According to PBEsol on r2SCAN geometries, Ta vacancy (V_Ta) in amorphous Ta50Si20N30 (average over sites) (remark: not checked against measurements; a learned potential made the glass; sites were chosen for an easy hop of the host's atom) has a barrier for a neighbouring Ta atom to hop in of 1.72 eV.